orthorhombic C5H3ClCuN2O2 in Pbcm, orthorhombic by r²SCAN+rVV10 → Cu 3d orbital occupancy per atom 9.2, copper 3d band centre (filled states only, valence band top at zero) -2.84 eV, C 2p orbital occupancy per atom 2.2, carbon 2p band centre (filled states only, valence band top at zero) -6.60 eV, O 2p orbital occupancy per atom 4.7, oxygen 2p band centre (filled states only, valence band top at zero) -4.78 eV